| compound | symmetry | system | theory | lowest zone-center optical phonon frequency (negative if imaginary) [cm^-1] |
|---|---|---|---|---|
| RuMoCN | P3m1 | - | SevenNet-l3i5 (machine-learned potential) | -77.70 |
| ZnTiIr2 | Fm-3m | - | r2SCAN | 170.2 |
| SiGe | Pmma | under biaxial strain of -2.4% in the (100) plane | GFN1-xTB (tight binding) | 76.66 |
| SnSi₃Ge₄ | P4̄3m | under biaxial strain of +2% in the (001) plane | r2SCAN | 81.22 |